compound, system, method, remark, effective coordination number of Tb, mean bond length of Tb [Å], effective coordination number of Hf, mean bond length of Hf [Å], effective coordination number of O, mean bond length of O [Å]
"P42/nmc tetragonal HfO2, Tb on 12.5% of cation sites, compensating O vacancies on 3.12% of O sites", "stress-free, Hf28Tb4O62 SQS supercell, one configuration", r2SCAN+rVV10, "the tetragonal cell is distorted, and is tetragonal only on average", 7.8, 2.353, 6.6, 2.134, 3.4, 2.153